formula  system  theory  remark  mean H-Al ICOHP (added H bonded to 2 Al) [eV]  mean H-Al bond order ICOBI (added H bonded to 2 Al)
clean Al(111) surface after uptake of 21.8 H atoms/nm²  0.83 nm² slab cell  r²SCAN+rVV10  a rebuilt layer, which a real surface needn't reach; from a provisional projection  -3.14  0.41